DFT results

Compound  System  Method  Remark  Electric quadrupole coupling constant of strontium-87 [MHz]  net spin within the atom's Voronoi cell [electrons]
tetragonal SrTiO$_{3}$  rhenium at the titanium position, charge +2, spin 1/2, about C1 symmetry, nucleus: Sr with 12 O at 2.64 to 2.94 Å, 3.43 Å from the atom with the most spin  r²SCAN on HSE06 geometries  some of the distortion may be the host's own  9.38  0.001